[PBE0-D3(BJ) on r²SCAN+rVV10 geometries] borosilicate glass with an atomic ratio B:Si = 4:15 (modeled as Si30B8O72), reaction Si-O + HF → Si-F + H-O of one molecule with one Si-O bond, mean over 3 typical bonds (remark: barely checked against measurements; the glass is a bond-switching model; probably about 0.2 eV too low, to judge by coupled cluster on molecules): ΔE‡ (relative to the separated gas molecule and glass) = 1.11 eV, ΔE‡ relative to the molecule's lowest minimum beside the bond = 1.45 eV
[r²SCAN+rVV10] hydrogenated amorphous silicon carbonitride (SiCN:H) with 39% H (modelled as Si36N22C28H54), reaction Si-CH3 + H2 → Si-H + CH4 of one molecule with one Si-CH3 bond, at one 1.87 Å bond picked for a low transition state, with the attacked Si bonded to 2 N and 2 C, and the leaving C to 3 H and 1 Si at angles of 109°, 110° and 114° to the bond, at the transition state (remark: the glass is a bond-switching model; other bonds change too): wavenumber of the imaginary mode with the remaining glass immobilised = 1273 cm-1, separation between the Si under attack and the departing C = 2.24 angstrom, distance of the molecule's attacking hydrogen atom from the attacked silicon atom = 1.74 angstrom, d(H_attacking–H_transferred) = 1.12 angstrom, distance between the leaving C and the transferred H = 1.36 angstrom
[DFT-r2SCAN] ordered Hf0.5Zr0.5O2 in Pc, complex formed by an aluminum atom occupying a zirconium lattice site and a carbon atom occupying an oxygen lattice site, polar orthorhombic phase, Hf and Zr in alternate (001) planes, charge +3, on the O site with 2 Zr at 2.04 to 2.16 Å and 1 Hf at 2.13 Å: Bader charge on a single O atom at 3.4 Å from the defect centre = -1.32 e, Bader charge on a single Hf atom at 3.4 Å from the defect centre = 2.67 e, Bader charge on a single Hf atom at 3.5 Å from the defect centre = 2.62 e, Bader charge on a single Zr atom at 3.6 Å from the defect centre = 2.65 e, mean Bader charge on 2 O atoms at 3.6 Å from the defect centre = -1.35 e, Bader charge on a single Hf atom at 3.6 Å from the defect centre = 2.67 e
[r²SCAN on r²SCAN+rVV10 geometries] (11-20)-cut slab of B4 (wurtzite, P63mc) GaN with 10 cationic layers and vacuum on both sides, with 1 H2O taken up on each face per 29 Å² cell (remark: the same calculation in r2SCAN+rVV10 missed its lab check): γ_surf (mean of both faces, relative to the crystal and free H2O at 0 K) = 0.79 J/m2, energy of adsorption on the initially bare film, per H2O (negative when energetically favoured) = -2.090 eV
[RPBE//rev-vdW-DF2] the reaction N(CH3)3* → CH3N(CH2)CH3* + H* on Al/Ni-terminated NiAl(110) (remark: not checked against measurements): reaction energy for separately adsorbed reactants and products = 0.74 eV
[r²SCAN+rVV10] Co(MeCp)2 adsorbed on bare Cu(111), coverage 1.14 per nm², intact: shortest nonbonded H···Cu distance between adsorbate H and surface Cu = 2.54 angstrom, maximum adsorption-induced Co–C bond length change = -0.069 angstrom, largest-magnitude change in C-C bond length on adsorption (signed) = 0.015 angstrom
[optB88-vdW//rev-vdW-DF2] splitting of surface-bound SiI2OCH(CH2N(CH3)2)(CH3) into surface-bound SiIOCH(CH2N(CH3)2)(CH3) and one I adatom on the NiSi2(111) slab terminated by silicon (remark: the same calculation in rev-vdW-DF2 missed its lab check): forward activation barrier from the adsorbed reactant = 0.55 eV
[DFT-r2SCAN] β-dimolybdenum nitride (remark: the lattice has imaginary phonons at 295 K in one or more functionals): length of lattice vector a = 4.255 angstrom, c-axis length = 7.926 angstrom; vs measured: a = 4.21, c = 8.06 Å (tetragonal)